DFT results

Q: What does HSE06 give for the point defect N<sub>i</sub> in Si (silicon) (charge 0, spin 1/2, about Cs symmetry, nucleus: Si with 4 Si at 2.33 to 2.36 Å, 3.72 Å from the atom with the most spin, mean of 2 alike)?
A: The spin-up minus spin-down electron count in the atom's Voronoi cell is 0.030 electrons, the atomic s spin population ρ<sub>s</sub> (PAW sphere) is 0.003 electrons, the PAW-sphere p spin population of the atom is 0.009 electrons and the d-orbital spin population in the atom's PAW sphere is 0.001 electrons.